Compound & Symmetry & Case & Method & Remark & Volume change per Pt atom relative to the pure host [Å^3] \\
\hline
Cu & Fm-3m, cubic & ordered alloy formed by replacing 1 out of every 16 Cu atoms with Pt, neutral Cu15Pt cell of symmetry Im-3m & r²SCAN & good to about 1 Å³ & 4.6 \\